At the GFN1-xTB (tight binding) level, TaNbW2Se8 (P-6m2) (-1.5% uniaxial strain along [11-20]) shows a D(E) averaged from about 0.4 eV below to about 0.4 eV above E<sub>F</sub> of 0.525 states/eV per atom, a strain energy E<sub>s</sub> of 1.545 meV/atom and an axial stress under uniaxial loading (tensile positive) of -1.752 GPa.